{"formula": "tetragonal Bi2EuSrCs2", "sg": "No. 115", "xc": "r2SCAN+rVV10", "absolute value of the spin moment μS at the Eu site (SOC included) [μB]": 6.94}
{"formula": "SrCePuN3", "sg": "P21/m", "xc": "r2SCAN", "absolute value of the spin moment μS at the Ce site (SOC included) [μB]": 0.27, "absolute value of the spin moment μS at the Pu site (SOC included) [μB]": 3.82, "absolute value of the spin moment μS at the N site (SOC included) [μB]": 0.10, "net spin magnetic moment including spin–orbit interaction [μB per formula unit]": 4.84}
{"formula": "monoclinic SnCuF6", "sg": "No. 15", "xc": "r2SCAN+U", "absolute value of the spin moment μS at the Cu site (SOC included) [μB]": 0.83}
{"formula": "rhombohedral IrCoF6", "sg": "No. 148", "xc": "r2SCAN+U", "absolute value of the spin moment μS at the Co site (SOC included) [μB]": 2.62}
{"formula": "orthorhombic Sr2GaCmO5", "sg": "No. 69", "xc": "r2SCAN", "Cm-site μ_spin magnitude (incl. SO coupling) [μB]": 6.17}
{"formula": "rhombohedral Ir4Ti3Mg", "sg": "No. 166", "xc": "r2SCAN", "absolute value of the spin moment μS at the Ti site (SOC included) [μB]": 0.14, "absolute value of the spin moment μS at the Ir site (SOC included) [μB]": 0.30, "net spin magnetic moment including spin–orbit interaction [μB per formula unit]": 1.64}
{"formula": "monoclinic NpBeSrN3", "sg": "No. 11", "xc": "r2SCAN", "absolute value of the spin moment μS at the Np site (SOC included) [μB]": 1.63}
{"formula": "monoclinic ZrHf2U3N6", "sg": "No. 12", "xc": "r2SCAN", "absolute value of the spin moment μS at the U site (SOC included) [μB]": 1.53, "net spin magnetic moment including spin–orbit interaction [μB per formula unit]": 6.11}
{"formula": "trigonal Pu3BrCl7", "sg": "No. 156", "xc": "r2SCAN+rVV10", "absolute value of the spin moment μS at the Pu site (SOC included) [μB]": 4.80, "net spin magnetic moment including spin–orbit interaction [μB per formula unit]": 15.57}
{"formula": "tetragonal Cu2YTlF8", "sg": "No. 97", "xc": "r2SCAN+U", "absolute value of the spin moment μS at the Cu site (SOC included) [μB]": 0.79}
{"formula": "α-CrTl4I6", "xc": "r2SCAN+U+rVV10", "absolute value of the spin moment μS at the Cr site (SOC included) [μB]": 3.73, "net spin magnetic moment including spin–orbit interaction [μB per formula unit]": 4.01}
{"formula": "tetragonal AuNi2Mn", "sg": "No. 123", "xc": "r2SCAN", "absolute value of the spin moment μS at the Mn site (SOC included) [μB]": 3.86, "absolute value of the spin moment μS at the Ni site (SOC included) [μB]": 0.73, "net spin magnetic moment including spin–orbit interaction [μB per formula unit]": 5.30}
{"formula": "orthorhombic ordered Hf1.5Zr0.5Co", "sg": "No. 42", "xc": "r2SCAN", "absolute value of the spin moment μS at the Co site (SOC included) [μB]": 0.76}
{"formula": "Li4ScUO6", "sg": "C2", "xc": "r2SCAN+U", "absolute value of the spin moment μS at the U site (SOC included) [μB]": 0.82, "net spin magnetic moment including spin–orbit interaction [μB per formula unit]": 0.94}
{"formula": "hexagonal Ir5Co", "sg": "No. 189", "xc": "r2SCAN", "absolute value of the spin moment μS at the Co site (SOC included) [μB]": 2.03}
{"formula": "tetragonal Ir12Ru3Mn", "sg": "No. 123", "xc": "r2SCAN", "absolute value of the spin moment μS at the Mn site (SOC included) [μB]": 3.52, "net spin magnetic moment including spin–orbit interaction [μB per formula unit]": 2.80}
{"formula": "TaCoNi6", "sg": "P4/mmm", "xc": "r2SCAN", "absolute value of the spin moment μS at the Co site (SOC included) [μB]": 2.15}
{"formula": "monoclinic Mn2CdPbBr8", "sg": "No. 10", "xc": "r2SCAN+U+rVV10", "absolute value of the spin moment μS at the Mn site (SOC included) [μB]": 4.57}
{"formula": "monoclinic Np2FrF8", "sg": "No. 12", "xc": "r2SCAN", "absolute value of the spin moment μS at the Np site (SOC included) [μB]": 2.95, "net spin magnetic moment including spin–orbit interaction [μB per formula unit]": 6.74}
{"formula": "orthorhombic PdPbKF6", "sg": "No. 74", "xc": "r2SCAN", "absolute value of the spin moment μS at the Pd site (SOC included) [μB]": 0.56}
{"formula": "orthorhombic Sn5Pb2Ce3", "sg": "No. 65", "xc": "r2SCAN", "absolute value of the spin moment μS at the Ce site (SOC included) [μB]": 0.94, "net spin magnetic moment including spin–orbit interaction [μB per formula unit]": 2.91}
{"formula": "CoPt9Al2", "sg": "P4/mmm", "xc": "r2SCAN", "absolute value of the spin moment μS at the Co site (SOC included) [μB]": 2.40, "net spin magnetic moment including spin–orbit interaction [μB per formula unit]": 3.46}
{"formula": "hexagonal SnTiSe2", "sg": "No. 194", "xc": "r2SCAN", "absolute value of the spin moment μS at the Ti site (SOC included) [μB]": 0.54, "net spin magnetic moment including spin–orbit interaction [μB per formula unit]": 0.71}
{"formula": "hexagonal UTeF", "sg": "No. 187", "xc": "r2SCAN", "absolute value of the spin moment μS at the U site (SOC included) [μB]": 2.35, "net spin magnetic moment including spin–orbit interaction [μB per formula unit]": 2.89}
{"formula": "VSbF2", "sg": "C2/m", "xc": "r2SCAN+U+rVV10", "absolute value of the spin moment μS at the V site (SOC included) [μB]": 2.24}
{"formula": "monoclinic OsAgTlCl6", "sg": "No. 5", "xc": "r2SCAN+rVV10", "absolute value of the spin moment μS at the Os site (SOC included) [μB]": 1.04}
{"formula": "rhombohedral CrAuTe2", "sg": "No. 166", "xc": "r2SCAN+rVV10", "absolute value of the spin moment μS at the Cr site (SOC included) [μB]": 3.09}
{"formula": "KFePt3O8", "sg": "Cm", "xc": "r2SCAN", "absolute value of the spin moment μS at the Fe site (SOC included) [μB]": 3.80}
{"formula": "monoclinic HfCr2KO8", "sg": "No. 12", "xc": "r2SCAN+U", "absolute value of the spin moment μS at the Cr site (SOC included) [μB]": 0.43, "net spin magnetic moment including spin–orbit interaction [μB per formula unit]": 1.00}
{"formula": "K4CuNp3O12", "sg": "I4/mmm", "xc": "r2SCAN", "absolute value of the spin moment μS at the Cu site (SOC included) [μB]": 0.62, "net spin magnetic moment including spin–orbit interaction [μB per formula unit]": 1.92}
{"formula": "tetragonal AuFeLa2N", "sg": "No. 123", "xc": "r2SCAN", "absolute value of the spin moment μS at the Fe site (SOC included) [μB]": 2.24}
{"formula": "AgTi3Te6", "sg": "R-3", "xc": "r2SCAN+rVV10", "absolute value of the spin moment μS at the Ti site (SOC included) [μB]": 0.39}